Calculated properties

We ran GGA-PBEsol on B11 TiAg (space group P4/nmm) and found that its electronic density of states near the Fermi level (within about 0.2 eV) is 0.454 states/eV per atom and its mean Fermi speed is 4.019 10⁵ m/s.
When tetragonal LaC2 (space group I4/mmm) is calculated with PBE+D3(BJ), the electronic density of states near the Fermi level (within about 0.2 eV) is 0.344 states/eV per atom and the mean Fermi speed is 7.133 10⁵ m/s.
We ran PBE+D3(BJ) on a nanosheet of tantalum ditelluride (space group P63/mmc) (N = 2 layers) and found that its electronic density of states near the Fermi level (within about 0.2 eV) is 0.889 states/eV per atom.
When ZrNiSi2 (zirconium nickel silicide) (space group Pmn21) is calculated with PW91, the electronic density of states near the Fermi level (within about 0.2 eV) is 0.294 states/eV per atom.
When the (111) surface plane of TaAg3 intermetallic (space group Pm-3m) (9.6 Å thin film) is calculated with GGA-PBE, the electronic density of states near the Fermi level (within about 0.2 eV) is 1.559 states/eV per atom.
When a (001)-cut slab of indium (thickness t ≈ 13 Å) is calculated with GGA-PBE (remark: doubtful), the electronic density of states near the Fermi level (within about 0.2 eV) is 0.642 states/eV per atom.
When the (001) surface plane of CoNiAl2 intermetallic (space group P21) (13.7 Å thin film) is calculated with r²SCAN, the electronic density of states near the Fermi level (within about 0.2 eV) is 0.645 states/eV per atom.
We ran r²SCAN on the (10-10) surface of HfRe2 (space group P63/mmc) (4.5 Å film) and found that its electronic density of states near the Fermi level (within about 0.2 eV) is 1.365 states/eV per atom.